Relaxed structures from a DFT study of these cases:
- an As dangling bond (backed by two Ga and one In) with O in place of the As near the interface of Al2O3 on In0.5Ga0.5As(110)
- an As dangling bond (backed by two Ga and one In) near the interface of Al2O3 on In0.5Ga0.5As(110)

They can include metastable forms and reference structures, such as a clean host or a free molecule. Learned potentials proposed many of the starting structures, and made any amorphous part.

A periodic cell (Al60As53Ga30H3In24O91, charge -2), relaxed in r2SCAN:
261
Lattice="11.849 0 0 0 12.4576 0 0.4713 -0.3127 30.4117" pbc="T T T"
As 1.742 4.236 0.09
As 1.774 8.382 0.156
As 7.402 8.471 0.226
As 1.751 0.12 0.293
O 9.135 11.754 0.346
As 7.813 4.193 0.445
Ga 3.177 6.313 0.478
Ga 8.717 6.477 0.607
Ga 8.88 1.099 0.827
Ga 2.933 2.255 0.816
Ga 9.181 9.973 0.83
Ga 2.92 10.443 0.792
In 6.457 0.378 2.111
In 0.161 4.128 2.211
In 6.15 4.342 2.433
As 10.435 6.244 2.449
In 0.381 8.189 2.384
In 6.068 8.424 2.461
As 4.705 10.671 2.473
In 0.257 12.409 2.473
As 10.459 1.982 2.552
As 4.601 2.213 2.591
As 4.489 6.341 2.587
As 10.639 10.229 2.754
As 7.733 -0.001 4.491
As 1.736 4.182 4.454
As 7.721 8.305 4.547
As 1.892 8.351 4.542
Ga 3.265 10.473 4.531
As 1.836 0.038 4.586
Ga 3.166 2.141 4.61
Ga 9.115 2.058 4.617
As 7.749 4.158 4.56
Ga 3.167 6.231 4.619
Ga 9.12 6.235 4.57
Ga 9.099 10.369 4.656
In 0.213 0.025 6.64
In 6.147 0.022 6.581
In 0.214 4.169 6.587
In 6.169 4.161 6.645
In 0.231 8.344 6.577
In 6.139 8.29 6.628
As 4.563 10.391 6.646
As 4.536 2.101 6.696
As 10.462 2.097 6.702
As 4.534 6.21 6.691
As 10.478 6.258 6.662
As 10.461 10.403 6.716
As 1.799 0.005 8.743
As 7.71 0.018 8.727
As 1.778 4.154 8.723
Ga 3.153 6.226 8.728
Ga 9.113 6.239 8.744
As 1.789 8.31 8.707
As 7.732 8.304 8.736
Ga 3.167 10.383 8.689
Ga 3.162 2.089 8.764
Ga 9.098 2.081 8.763
As 7.738 4.158 8.766
Ga 9.083 10.399 8.75
As 4.548 10.371 10.744
In 0.198 -0.002 10.821
In 6.116 0.017 10.818
In 0.203 4.132 10.827
In 6.128 4.14 10.84
As 4.52 6.21 10.793
In 0.197 8.309 10.797
In 6.124 8.278 10.802
As 10.423 10.382 10.827
As 4.504 2.075 10.876
As 10.432 2.071 10.867
As 10.453 6.217 10.858
Ga 3.164 6.206 12.841
Ga 3.219 10.36 12.808
Ga 8.977 10.39 12.832
As 1.809 -0.052 12.906
Ga 9.045 2.064 12.934
As 1.811 4.124 12.924
Ga 9.067 6.21 12.93
As 1.81 8.296 12.873
As 7.673 8.264 12.926
As 7.642 0.025 12.961
Ga 3.171 2.039 12.986
As 7.669 4.147 12.979
As 4.627 10.42 14.83
In 11.9 -0.091 14.851
In 12.01 8.363 14.924
As 10.303 10.313 14.863
As 10.491 2.069 14.966
In 0.236 4.121 15.016
As 4.42 6.184 14.963
As 10.483 6.206 14.997
In 6.048 8.237 15.005
In 6.044 4.102 15.076
As 4.485 2.017 15.152
In 6.285 0.021 15.259
Ga 2.651 6.455 16.677
Ga 3.109 10.361 16.724
As 1.636 -0.087 16.927
Ga 8.93 10.276 16.92
Ga 2.821 2.033 17.029
As 7.932 3.864 16.966
Ga 9.039 6.049 16.997
As 1.47 8.526 17.13
As 7.574 8.077 17.168
Ga 9.592 1.81 17.28
As 1.514 4.265 17.319
As 7.822 -0.001 17.426
H 4.093 10.528 17.952
H 7.146 4.016 18.251
O 3.59 6.597 18.338
O 10.303 9.963 18.306
O 10.829 2.797 18.464
O 3.378 1.417 18.933
O 9.963 5.528 18.872
O 10.437 0.457 19.07
Al 11.326 4.419 19.128
O 4.968 4.014 19.18
Al 10.938 11.315 19.242
Al 2.07 0.109 19.308
Al 3.772 5.236 19.414
Al 3.82 7.803 19.599
Al 6.998 8.409 19.634
O 5.116 8.987 19.591
Al 9.698 9.068 19.735
O 8.005 9.841 19.696
O 0.751 11.145 19.746
O 8.715 7.624 19.894
Al 11.129 1.792 19.991
Al 3.987 2.64 20.04
O 6.219 11.525 20.098
O 1.07 1.324 20.301
O 2.748 4.046 20.253
Al 8.961 5.986 20.261
O 3.151 11.224 20.252
O 0.666 5.638 20.416
O 2.248 8.313 20.363
Al 4.807 10.57 20.358
O 5.891 2.249 20.484
Al 6.211 3.965 20.457
O 4.474 6.457 20.549
O 7.312 5.34 20.55
Al 1.833 10.06 20.56
O 11.25 8.498 20.663
Al 6.249 0.619 20.833
O 10.874 3.562 20.757
O 10.025 10.697 20.785
Al 8.045 11.15 20.799
Al 0.739 7.338 20.909
O 7.987 0.474 21.148
O 6.645 7.91 21.411
Al 1.629 4.562 21.523
Al 5.881 6.287 21.644
O 10.615 1.153 21.721
O 3.49 2.109 21.717
Al 1.802 1.732 21.845
O 9.781 5.881 21.878
O 5.412 4.473 21.963
Al 11.136 9.904 21.999
O 5.135 0.338 22.112
O 4.904 10.127 22.129
O 1.145 9.916 22.181
Al 8.954 1.36 22.269
Al 10.142 4.145 22.269
O 7.696 10.432 22.419
O 1.083 3.159 22.549
O 8.666 3.095 22.623
Al 6.389 9.209 22.583
O 2.587 5.397 22.735
O 0.516 7.016 22.707
O 1.348 0.445 22.997
Al 10.578 7.099 23.013
Al 11.399 0.371 23.101
Al 4.742 1.903 23.056
O 5.135 6.569 23.206
O 10.369 8.825 23.181
O 10.977 11.186 23.313
Al 4.669 11.536 23.293
Al 4.287 4.986 23.398
O 8.879 0.379 23.739
O 11.06 4.319 23.747
O 2.827 8.135 23.847
Al 1.899 9.622 23.774
O 6.378 1.892 23.904
Al 1.908 6.57 23.931
Al 7.893 11.329 23.992
Al 7.501 3.24 24.139
O 4.203 3.363 24.084
O 4.005 0.677 24.216
O 6.062 8.7 24.215
O 3.136 10.85 24.205
O 6.189 11.626 24.202
Al 0.403 2.938 24.349
O 11.109 1.508 24.407
Al 4.458 7.618 24.45
Al 2.251 0.493 24.551
O 10.049 6.652 24.613
Al 10.662 9.98 24.624
O 6.816 4.696 24.667
O 3.536 5.98 24.935
O 0.626 9.615 24.949
O 1.994 2.179 24.987
O 8.796 10.197 24.968
Al 5.92 0.565 25.344
Al 9.418 1.218 25.273
Al 11.162 5.278 25.285
O 8.725 2.86 25.366
O 0.836 6.338 25.38
Al 3.624 2.729 25.625
O 12.033 3.794 25.892
Al 6.481 8.475 25.94
O 7.657 0.38 25.99
O 7.44 6.963 26.07
Al 9.192 6.991 26.142
Al 3.24 11.033 26.086
O 1.894 12.185 26.089
O 4.739 8.157 26.168
Al 6.768 5.263 26.307
O 4.887 11.45 26.317
O 4.985 1.782 26.371
O 10.707 10.324 26.364
Al 3.696 5.562 26.673
O 2.914 3.939 26.766
O 10.113 5.61 26.751
Al 8.947 10.084 26.823
O 9.969 1.369 26.919
O 2.439 9.699 26.904
O 7.077 9.789 26.939
Al 0.55 9.969 26.869
O 5.29 5.408 27.092
Al 1.104 6.776 27.13
Al 8.87 3.002 27.186
O 9.388 8.332 27.248
Al 1.246 3.625 27.324
O 2.818 6.92 27.436
O 7.635 4.269 27.497
O 12.077 8.221 27.549
Al 3.644 8.537 27.587
Al 5.717 10.707 27.716
Al 7.887 0.294 27.777
O 0.849 1.94 27.878
Al 1.632 0.258 27.971
O 0.648 5.245 27.953
O 9.005 11.403 28.046
O 3.332 0.491 28.132
Al 4.905 1.177 28.118
O 12.207 11.422 28.116
O 6.221 -0.153 28.327
Al 10.975 1.827 28.282
O 7.91 1.959 28.295
O 10.304 3.478 28.284
Al 10.755 5.16 28.348
O 4.679 9.575 28.504
Al 10.599 8.157 28.585
Al 6.872 3.311 28.953
O 5.336 2.523 29.109
Al 10.528 11.426 29.165
O 10.416 6.546 29.332
O 10.658 9.605 29.505
O 10.574 0.789 29.567
H 4.738 5.96 29.758

A periodic cell (Al60As53Ga30H3In24O91, charge -1, net moment 1 μB), relaxed in r2SCAN:
261
Lattice="11.849 0 0 0 12.4576 0 0.4713 -0.3127 30.4117" pbc="T T T"
As 1.761 4.175 0.059
As 1.728 8.312 0.125
As 1.756 0.072 0.246
As 7.345 8.489 0.184
As 7.857 4.23 0.437
Ga 3.169 6.262 0.437
Ga 8.76 6.557 0.63
Ga 8.862 1.363 0.734
Ga 2.987 2.186 0.738
Ga 2.884 10.375 0.685
Ga 8.831 10.29 0.822
O 8.041 12.049 0.863
In 0.2 4.139 2.2
In 0.29 8.27 2.332
In 6.351 12.396 2.298
In 6.191 4.235 2.433
In 6.074 8.265 2.449
In 0.287 12.423 2.441
As 10.5 2 2.537
As 4.708 2.057 2.478
As 4.481 6.206 2.547
As 10.45 6.251 2.455
As 4.59 10.424 2.467
As 10.526 10.336 2.587
As 1.777 4.115 4.417
As 7.77 -0.023 4.532
Ga 3.226 2.064 4.538
As 1.83 8.306 4.493
As 7.732 8.283 4.528
As 1.845 -0.01 4.561
Ga 9.137 2.062 4.595
As 7.759 4.14 4.563
Ga 3.153 6.196 4.583
Ga 9.131 6.218 4.572
Ga 9.128 10.348 4.615
Ga 3.212 10.392 4.562
In 0.224 -0.012 6.626
In 6.137 -0.01 6.603
In 0.241 4.114 6.559
In 6.159 4.138 6.64
In 0.234 8.29 6.581
In 6.148 8.258 6.619
As 4.561 10.351 6.637
As 4.538 2.07 6.662
As 10.468 2.056 6.683
As 4.523 6.192 6.656
As 10.491 6.202 6.651
As 10.476 10.36 6.678
As 1.802 -0.024 8.729
As 7.718 -0.014 8.721
Ga 3.161 2.062 8.745
As 1.783 4.127 8.706
Ga 3.159 6.201 8.713
Ga 9.121 6.199 8.738
As 1.794 8.282 8.7
As 7.742 8.269 8.719
Ga 3.171 10.355 8.689
Ga 9.089 10.365 8.724
Ga 9.099 2.055 8.752
As 7.733 4.13 8.754
As 4.554 10.346 10.737
In 0.199 -0.025 10.813
In 6.119 -0.007 10.817
In 0.208 4.109 10.819
In 6.13 4.115 10.838
As 4.524 6.187 10.778
As 10.456 6.192 10.849
In 0.199 8.285 10.794
In 6.132 8.253 10.794
As 10.426 10.359 10.804
As 10.435 2.05 10.852
As 4.505 2.051 10.855
Ga 3.168 6.192 12.834
Ga 3.222 10.344 12.805
Ga 8.982 10.374 12.82
As 1.811 -0.068 12.897
Ga 9.05 2.051 12.928
As 1.815 4.11 12.915
Ga 9.071 6.194 12.928
As 7.678 8.248 12.918
As 1.813 8.281 12.866
As 7.649 0.011 12.953
Ga 3.172 2.023 12.974
As 7.672 4.131 12.974
As 4.633 10.412 14.825
In 11.904 -0.098 14.85
In 12.014 8.355 14.922
As 10.307 10.306 14.854
As 10.496 2.063 14.961
In 0.24 4.117 15.013
As 4.422 6.178 14.959
As 10.484 6.199 14.997
In 6.054 8.228 15.002
As 4.487 2.009 15.14
In 6.044 4.094 15.073
In 6.289 0.015 15.254
Ga 2.655 6.461 16.68
Ga 3.116 10.363 16.721
As 1.644 -0.084 16.923
Ga 8.937 10.275 16.917
Ga 2.824 2.038 17.025
As 7.933 3.866 16.966
Ga 9.039 6.051 17.002
As 1.473 8.532 17.127
As 7.579 8.08 17.17
Ga 9.59 1.82 17.278
As 1.516 4.27 17.32
As 7.83 -0.001 17.42
H 4.101 10.532 17.951
H 7.149 4.01 18.256
O 3.586 6.609 18.346
O 10.305 9.967 18.313
O 10.823 2.804 18.472
O 3.381 1.427 18.934
O 9.958 5.531 18.889
O 10.435 0.464 19.085
Al 11.322 4.424 19.131
O 4.957 4.031 19.182
Al 10.94 11.323 19.244
Al 2.074 0.12 19.305
Al 3.759 5.249 19.424
Al 3.819 7.813 19.608
Al 7 8.412 19.639
O 5.121 8.993 19.595
Al 9.698 9.072 19.741
O 8.006 9.845 19.703
O 0.755 11.158 19.743
O 8.716 7.629 19.907
Al 11.135 1.799 19.996
Al 3.987 2.653 20.039
O 6.229 11.541 20.094
O 1.076 1.335 20.304
O 2.741 4.055 20.265
Al 8.964 5.993 20.282
Al 4.816 10.583 20.345
O 3.157 11.235 20.254
O 0.666 5.659 20.439
O 2.247 8.326 20.377
O 5.9 2.266 20.473
Al 6.206 3.982 20.452
O 7.311 5.352 20.568
O 4.467 6.467 20.563
Al 1.835 10.074 20.556
O 11.245 8.508 20.682
Al 6.267 0.639 20.816
O 10.891 3.574 20.769
O 10.025 10.708 20.793
Al 8.052 11.161 20.797
Al 0.738 7.355 20.934
O 8.001 0.485 21.156
O 6.643 7.915 21.42
Al 1.621 4.574 21.533
O 10.633 1.164 21.735
O 3.499 2.123 21.723
Al 5.88 6.293 21.652
Al 1.808 1.75 21.844
O 9.784 5.892 21.907
O 5.4 4.477 21.963
Al 11.128 9.912 22.006
O 5.168 0.37 22.111
O 4.922 10.149 22.122
O 1.137 9.933 22.178
Al 8.972 1.369 22.276
Al 10.169 4.159 22.288
O 7.704 10.442 22.423
O 8.7 3.103 22.645
O 1.085 3.167 22.565
Al 6.393 9.219 22.584
O 0.511 7.038 22.742
O 2.57 5.409 22.754
O 1.368 0.461 23.004
Al 4.766 1.936 23.049
Al 10.573 7.109 23.05
Al 11.419 0.385 23.112
O 5.135 6.567 23.221
O 10.364 8.84 23.204
O 10.981 11.202 23.329
Al 4.694 11.561 23.274
Al 4.267 4.997 23.389
O 8.893 0.396 23.756
O 11.078 4.343 23.779
Al 1.903 9.632 23.753
O 6.402 1.923 23.912
O 2.823 8.146 23.86
Al 1.898 6.581 23.964
Al 7.9 11.348 23.98
O 4.22 3.385 24.097
O 4.039 0.696 24.21
Al 7.547 3.256 24.151
O 6.057 8.71 24.22
O 3.153 10.853 24.171
O 6.202 11.647 24.213
O 11.132 1.514 24.431
Al 0.417 2.958 24.374
Al 2.291 0.533 24.539
Al 4.453 7.621 24.455
Al 10.653 10 24.633
O 6.885 4.721 24.674
O 10.062 6.674 24.666
O 3.52 5.994 24.947
O 0.625 9.636 24.941
O 2.014 2.205 25
O 8.799 10.221 24.977
Al 5.942 0.618 25.317
Al 9.446 1.23 25.292
Al 11.171 5.291 25.328
O 8.768 2.874 25.394
O 0.833 6.37 25.436
Al 3.637 2.766 25.643
O 12.042 3.805 25.931
Al 6.476 8.475 25.94
O 7.662 0.422 25.996
Al 3.266 11.006 26.02
O 1.977 -0.243 26.076
O 7.45 6.981 26.102
Al 9.202 6.998 26.196
O 4.744 8.152 26.18
Al 6.786 5.272 26.311
O 4.881 11.454 26.329
O 5.01 1.814 26.368
O 10.706 10.318 26.403
Al 3.692 5.576 26.683
O 2.909 3.954 26.795
O 10.11 5.605 26.803
Al 0.596 9.923 26.802
Al 8.901 10.07 26.806
O 2.461 9.678 26.851
O 7.058 9.793 26.946
O 10.004 1.359 26.952
O 5.293 5.392 27.069
Al 8.907 3.026 27.205
Al 1.094 6.8 27.196
O 9.381 8.354 27.299
Al 1.246 3.637 27.377
O 7.661 4.288 27.513
O 2.818 6.931 27.461
O 12.068 8.269 27.62
Al 3.654 8.539 27.589
Al 5.7 10.724 27.726
Al 7.867 0.321 27.773
Al 1.698 0.293 27.904
O 0.84 1.929 27.906
O 0.642 5.263 28.006
O 0.458 11.407 27.987
O 8.986 11.421 27.998
Al 4.941 1.224 28.11
O 3.356 0.604 28.168
O 6.22 -0.134 28.332
Al 10.979 1.8 28.347
O 7.947 1.976 28.31
O 10.336 3.468 28.352
Al 10.753 5.185 28.41
O 4.656 9.597 28.527
Al 10.573 8.264 28.669
Al 10.66 11.415 28.746
Al 6.907 3.336 28.959
O 5.374 2.552 29.122
O 10.441 6.618 29.364
O 10.6 0.571 29.543
O 10.507 9.821 29.527
H 4.727 5.964 29.715

A periodic cell (Al60As53Ga30H3In24O91), relaxed in r2SCAN:
261
Lattice="11.849 0 0 0 12.4576 0 0.4713 -0.3127 30.4117" pbc="T T T"
As 1.806 8.363 0.033
As 7.41 8.347 0.182
Ga 3.225 10.337 0.194
Ga 3.437 2.453 0.343
Ga 3.275 6.356 0.373
As 7.801 4.141 0.458
Ga 8.883 6.442 0.649
O 7.76 0.382 0.744
Ga 8.952 1.732 0.744
Ga 9.141 9.841 0.837
In 0.541 0.15 2.029
In 0.402 4.235 2.142
In 0.385 8.363 2.249
As 4.681 10.53 2.243
In 6.35 0.136 2.256
As 10.651 2.11 2.446
As 4.701 2.179 2.437
As 10.573 6.297 2.431
In 6.211 4.3 2.539
As 4.551 6.309 2.517
In 6.136 8.37 2.478
As 10.673 10.531 2.511
As 1.884 0.065 4.339
As 1.831 4.208 4.408
As 1.897 8.393 4.416
Ga 3.293 10.482 4.363
As 7.825 0.066 4.456
Ga 9.241 2.11 4.546
Ga 3.246 2.155 4.466
Ga 3.22 6.278 4.548
Ga 9.224 6.29 4.548
As 7.841 8.371 4.486
As 7.869 4.205 4.556
Ga 9.198 10.464 4.57
In 0.303 0.051 6.489
In 6.199 0.058 6.549
In 0.289 4.193 6.546
In 0.304 8.371 6.529
As 4.6 10.43 6.495
As 4.578 2.127 6.583
As 10.544 2.114 6.632
In 6.21 4.191 6.612
As 4.593 6.268 6.61
As 10.555 6.286 6.627
In 6.209 8.35 6.57
As 10.542 10.438 6.623
As 1.851 0.029 8.624
As 1.851 8.341 8.648
Ga 3.23 10.414 8.597
As 7.755 0.039 8.678
Ga 3.213 2.113 8.692
Ga 9.145 2.1 8.708
As 1.84 4.185 8.674
As 7.78 4.179 8.717
Ga 3.218 6.259 8.68
Ga 9.157 6.261 8.711
As 7.78 8.334 8.68
Ga 9.136 10.427 8.686
In 0.246 0.015 10.738
As 4.583 10.395 10.672
In 6.155 0.035 10.789
As 4.535 2.091 10.816
As 10.478 2.089 10.802
In 0.248 4.154 10.788
In 6.163 4.155 10.805
As 4.562 6.231 10.755
As 10.492 6.238 10.816
In 0.242 8.33 10.752
In 6.165 8.304 10.766
As 10.465 10.402 10.766
As 1.823 -0.038 12.85
Ga 3.19 6.224 12.819
As 1.835 8.313 12.836
Ga 3.243 10.378 12.756
Ga 9.018 10.403 12.804
As 7.679 0.038 12.926
Ga 3.189 2.051 12.95
Ga 9.083 2.076 12.891
As 1.833 4.142 12.896
As 7.704 4.156 12.936
Ga 9.098 6.226 12.906
As 7.704 8.28 12.894
In 11.925 -0.083 14.836
As 4.65 10.432 14.78
As 10.509 2.078 14.934
As 4.437 6.192 14.949
In 12.039 8.373 14.912
As 10.322 10.319 14.855
In 0.249 4.136 15.002
In 6.055 4.104 15.027
As 10.493 6.224 14.991
In 6.067 8.247 14.982
As 4.492 2.02 15.125
In 6.304 0.031 15.233
Ga 2.675 6.449 16.698
Ga 3.158 10.366 16.704
As 1.661 -0.098 16.915
As 7.915 3.89 16.942
Ga 8.924 10.271 16.921
Ga 2.822 2.031 17.036
Ga 9.016 6.074 16.99
As 1.512 8.539 17.112
Ga 9.555 1.85 17.243
As 7.545 8.095 17.185
As 1.509 4.262 17.322
As 7.823 0.002 17.417
H 4.155 10.526 17.92
H 7.095 4.031 18.206
O 10.249 9.933 18.348
O 3.576 6.576 18.389
O 10.802 2.769 18.465
O 9.922 5.506 18.913
O 3.349 1.401 18.967
O 10.389 0.425 19.127
Al 11.284 4.391 19.137
Al 2.04 0.092 19.315
O 4.941 4 19.251
Al 10.886 11.287 19.282
Al 3.733 5.212 19.469
Al 3.776 7.775 19.662
Al 6.937 8.383 19.694
O 5.067 8.969 19.673
O 0.714 11.122 19.739
Al 9.631 9.036 19.77
O 7.941 9.816 19.759
O 8.639 7.591 19.932
Al 11.1 1.763 20.005
Al 3.954 2.612 20.087
O 6.171 11.528 20.181
O 1.041 1.291 20.326
O 2.71 4.013 20.299
Al 8.909 5.953 20.299
O 3.114 11.195 20.279
O 2.193 8.29 20.401
Al 4.768 10.558 20.439
O 5.846 2.222 20.537
Al 6.158 3.936 20.548
O 0.642 5.615 20.476
O 7.263 5.303 20.635
O 4.411 6.428 20.631
Al 1.783 10.041 20.565
O 11.181 8.459 20.714
O 10.864 3.529 20.764
O 9.97 10.668 20.83
Al 7.99 11.134 20.849
Al 6.209 0.611 20.939
Al 0.69 7.314 20.954
O 7.953 0.453 21.218
O 6.583 7.874 21.488
Al 1.597 4.526 21.573
Al 5.812 6.25 21.738
O 10.596 1.131 21.766
O 3.454 2.088 21.781
Al 1.764 1.694 21.875
O 9.759 5.858 21.91
Al 11.073 9.873 22.034
O 5.354 4.422 22.066
O 1.081 9.902 22.191
O 4.884 10.148 22.221
O 5.126 0.35 22.252
Al 8.941 1.341 22.315
Al 10.164 4.129 22.28
O 7.631 10.412 22.487
O 1.035 3.114 22.587
O 8.693 3.09 22.656
Al 6.328 9.173 22.651
O 2.533 5.337 22.826
O 0.478 7.01 22.763
O 1.322 0.398 23.03
Al 11.377 0.34 23.134
Al 10.535 7.074 23.054
Al 4.671 1.931 23.156
O 10.324 8.802 23.241
O 5.089 6.517 23.316
O 10.921 11.161 23.364
Al 4.67 11.551 23.422
Al 4.22 4.92 23.521
O 8.839 0.362 23.795
O 11.045 4.311 23.783
Al 1.845 9.582 23.757
O 6.431 1.957 23.862
O 2.777 8.107 23.906
Al 1.855 6.539 23.988
Al 7.874 11.293 24.032
Al 7.569 3.3 24.14
O 3.112 10.788 24.208
O 3.96 0.688 24.343
O 4.157 3.306 24.273
O 5.982 8.694 24.302
Al 0.378 2.914 24.399
O 6.186 11.672 24.386
O 11.083 1.468 24.455
Al 4.394 7.584 24.542
Al 2.203 0.472 24.593
O 6.889 4.732 24.715
O 10.001 6.634 24.663
Al 10.62 9.956 24.668
O 3.477 5.976 25.012
O 0.594 9.606 24.979
O 8.745 10.149 25.029
O 1.904 2.127 25.065
Al 6.223 0.797 25.262
Al 9.443 1.191 25.334
Al 11.113 5.256 25.326
O 8.721 2.832 25.421
O 0.774 6.333 25.441
Al 3.584 2.491 25.872
O 11.965 3.774 25.946
Al 6.418 8.451 26.013
Al 3.135 10.857 26.03
O 7.783 0.368 26.069
O 1.833 12.057 26.087
O 7.386 6.956 26.162
Al 9.139 6.967 26.182
O 4.687 8.16 26.302
O 5.361 1.865 26.376
Al 6.734 5.238 26.359
O 10.663 10.316 26.435
O 4.657 11.297 26.565
Al 3.652 5.495 26.719
O 2.87 3.911 26.811
O 10.031 5.567 26.798
Al 0.546 9.944 26.854
Al 8.87 10.046 26.853
O 9.982 1.366 27
O 2.379 9.59 26.973
O 7.007 9.757 27.041
O 5.253 5.35 27.144
Al 8.853 2.975 27.232
Al 1.059 6.764 27.183
O 9.34 8.319 27.297
O 3.249 1.273 27.426
Al 1.215 3.621 27.352
O 2.774 6.85 27.496
O 7.588 4.225 27.564
O 12.023 8.226 27.61
Al 3.565 8.462 27.733
Al 1.71 0.379 27.84
Al 5.639 10.643 27.819
Al 7.839 0.254 27.874
Al 4.929 1.167 27.974
O 0.78 1.966 27.962
O 0.589 5.231 27.994
O 8.96 11.363 28.102
O 12.248 11.455 28.055
O 6.154 -0.188 28.359
Al 10.947 1.81 28.376
O 7.876 1.924 28.355
O 10.249 3.454 28.406
Al 10.713 5.147 28.376
Al 10.548 8.201 28.624
O 4.61 9.535 28.763
Al 10.634 11.432 28.837
Al 6.839 3.264 28.969
O 5.287 2.404 29.217
O 10.423 6.565 29.36
O 10.55 9.749 29.529
O 10.556 0.623 29.607
H 4.894 6.099 29.709
As 2.69 -0.106 30.241
As 2.361 3.985 30.378
